r2SCAN+rVV10 predicts that an Ag(111)/V2AlC(0001) stack has a work of separation of 3.57 J/m², a shortest distance across of 2.83 Å and a contact potential of -0.425 eV.
r2SCAN+rVV10 gives P63mc ZnO(0001)A on P63/mmc WS2(0001) a work of separation of 0.585 J/m², a shortest distance across of 2.59 Å and an interface dipole of 0.517 eV.